formula & system & method & remark & bulk modulus (Voigt–Reuss–Hill average) [GPa] & VRH shear modulus [GPa] \\
\hline
tetragonal (P42/nmc) Hf0.5Zr0.5O2 with Nb on 6.25% of the cation sites and N on 3.12% of the anion sites & stress-free, one quasi-random Hf15Zr15Nb2O62N2 cell & r2SCAN+rVV10 & not checked against measurements & 152 & 53 \\